Computed values

Compound; Symmetry; Case; Functional; Remark; Result
Y3In3SeS5; Cm; -; LDA; -; hole eff. mass (directional harmonic avg.) 0.287 m0
Hf2VSnSe8; P2/m; two-dimensional crystal, 1 monolayer; r²SCAN+rVV10; "not the ground state; doubtful: it includes the strain energy of another functional's geometry"; E_form -0.96 eV/atom
CoPt2Ge4; C2/m; (110) face, slab thickness = 9.5 Å; r²SCAN; -; surface formation energy 1.22 J/m^2
kagome FeGe; -; Re replacing Ge (Re(Ge)) (site 2 of 2), 1 out of 18; HSE06; -; "DOS within ~0.4 eV of EF 0.337 states/eV per atom; spin polarization near EF -2.65 %; total spin magnetic moment of the cell 44.19 Bohr magnetons; highest spin moment of any atom 2.669 Bohr magnetons"
YWN3; Ama2; (010) face, slab thickness = 21.7 Å; r²SCAN; -; calculated band-gap energy 1.66 eV
Cs2ThCl6; Fm-3m; Rb replacing Cs (Rb(Cs)), 1 out of 8; r²SCAN; -; ΔE_sub 0.29 eV
Pt3S3Te2Se; Cm; -; rVV10; -; calculated band-gap energy 0.00 eV
Co2Pt; I4/mmm; -; HISS; -; "DOS within ~0.2 eV of EF 0.374 states/eV per atom; spin polarization near EF -44.24 %; highest spin moment of any atom 2.088 Bohr magnetons"
Nb5S2; P-1; -; AM05; -; DOS within ~0.4 eV of EF 0.722 states/eV per atom
MoAl4; I4/m; (110) surface, 9.3 Å film; r²SCAN; -; DOS within ~0.2 eV of EF 0.553 states/eV per atom
HfTi2Te6; P-31m; two-dimensional crystal, 4L; r²SCAN+D3(BJ); -; "⟨dNN⟩ 2.789 Å; height difference Δz between the highest and lowest atoms 23.47 Å; mean interlayer spacing ⟨d⟩ 6.679 Å"
Pd6ZnIn5; C2/m; Li substituting for Pd (next to 7 In, 6 Pd and 1 Zn), 1 in 12; r²SCAN+rVV10; -; DOS within ~0.4 eV of EF 0.304 states/eV per atom
Sr2Au2Al; C2/m; -; r²SCAN; -; DOS within ~0.4 eV of EF 0.605 states/eV per atom
La8PtPd5; I-4; -; MS-PBEl; -; DOS within ~0.4 eV of EF 0.969 states/eV per atom
CuInO3; R3m; (11-20) surface, 5.1 Å film; r²SCAN+D4; -; calculated minimum direct energy gap 0.386 eV
SrAl2TiO6; C2/c; (001) surface, 8.3 Å film; AM05; doubtful: it includes the strain energy of another functional's geometry; surface formation energy 1.12 J/m^2
PdAgF4; C2/c; Cl substituting for F (2-fold site), 1 in 16; PBEsol; doubtful: it relaxed to a cell whose proportions differ from the given one's by over 8%; ΔE_sub 0.76 eV
Sc6ReO12; R-3; neutral O vacancy (V(O)) (4-fold site), 38-atom supercell, referenced to the pure elements; PBEsol; -; E_f 4.34 eV
Mo2Zn; P-3m1; -; r²SCAN+D3(BJ); -; "DOS within ~0.2 eV of EF 0.345 states/eV per atom; average vF 6.059 10⁵ m/s"
AuZnGe; F-43m; -; r²SCAN; -; "DOS within ~0.2 eV of EF 0.276 states/eV per atom; average vF 11.03 10⁵ m/s"
MnPtSe4; C2/m; -; rVV10; not the ground state; magnetization M 0.46 μ_B/atom
AlY; Pm-3m; (110) surface, 12.6 Å film; LDA; doubtful: it includes the strain energy of another functional's geometry; surface formation energy 1.33 J/m^2
ScPd7Ga2; I4/mmm; -; HSE06; -; DOS within ~0.4 eV of EF 0.155 states/eV per atom
Rb4IrO4; C2/m; (010) face, slab thickness = 9.7 Å; HSE03; doubtful: it includes the strain energy of another functional's geometry; surface formation energy 0.57 J/m^2